Simulation summary

CHGNet 0.3.0 (machine-learned potential) gives orthorhombic NbScBa2O6 (#25) (+1.2% biaxial strain in the (010) plane) a cell volume per atom of 14.8 Å³/atom.

r²SCAN predicts that monoclinic HgCd5Se3Te3 (#8) (+1% uniaxial strain along [100]) has a cell volume per atom of 32.2 Å³/atom.

MACE-MPA-0 (machine-learned potential) predicts that orthorhombic CuLiS2 (#58) has a cell volume per atom of 17.0 Å³/atom.

PBE+D3(BJ) gives trigonal ordered HfS0.5Se1.5 (#164) (P-3m1 order with 25% unlike pairs) a cell volume per atom of 23.5 Å³/atom.